Simulation summary

[HSE06 on r²SCAN geometries] low-density non-crystalline InGaZnO4 (mass density 5.53 g/cm³), In atom (bonded to 4 O; 3.69 Å from the defect) at an O vacancy holding one H (charge +1; as H on metal; the missing O was bonded to 1 In and 2 Zn; nearest metals Zn at 1.5 Å, Zn at 1.6 Å, In at 2.5 Å, Ga at 2.9 Å and Zn at 3.4 Å) (remark: such values missed their lab check, which had only other elements; a learned potential made the glass): ¹¹⁵In NMR quadrupolar coupling parameter C_Q = -221 MHz
[DFT (r2SCAN)] amorphous In-Ga-Zn oxide (In:Ga:Zn = 1:2:1), In atom (bonded to 6 O; 3.55 Å from the defect) at an O vacancy (charge +2; the missing O was bonded to 2 In and 1 Ga; nearest metals In at 2.4 Å, Ga at 2.6 Å, Ga at 2.8 Å, In at 3.0 Å and Ga at 3.2 Å) (remark: such values missed their lab check, which had only other elements; a learned potential made the glass): ¹¹⁵In NMR quadrupolar coupling parameter C_Q = -141 MHz, electric field gradient asymmetry parameter = 0.55
[HSE06 on r²SCAN geometries] amorphous In2O3 (a-In2O3), In atom (bonded to 5 O; 2.81 Å from the defect) at interstitial H (charge -1; as H on metal; nearest metals In at 1.9 Å, In at 2.0 Å, In at 2.8 Å, In at 2.8 Å and In at 3.3 Å) (remark: such values missed their lab check, which had only other elements; a learned potential made the glass; usually not the lowest form at this charge; the sign means little, as η is near 1): ¹¹⁵In NMR quadrupolar coupling parameter C_Q = -202 MHz
[HSE06 on r²SCAN geometries] amorphous In-Ga-Zn oxide (In:Ga:Zn = 10:1:1), In atom (bonded to 4 O; to 5 O without the defect; 3.63 Å from the defect) at an O vacancy holding one H (charge +1; as H on metal; the missing O was bonded to 4 In; nearest metals In at 2.1 Å, In at 2.2 Å, In at 2.3 Å, In at 2.6 Å and In at 3.5 Å) (remark: such values missed their lab check, which had only other elements; a learned potential made the glass): ¹¹⁵In NMR quadrupolar coupling parameter C_Q = -312 MHz
[LAK on r²SCAN geometries] amorphous oxide of In and Ga in the atomic ratio 3:1, In atom (bonded to 5 O; to 6 O without the defect; 2.40 Å from the defect) at interstitial H (charge +1; as a hydroxyl; nearest metals In at 2.4 Å, Ga at 2.7 Å, In at 2.7 Å, In at 2.8 Å and In at 2.9 Å) (remark: such values missed their lab check, which had only other elements; a learned potential made the glass): ¹¹⁵In NMR quadrupolar coupling parameter C_Q = -169 MHz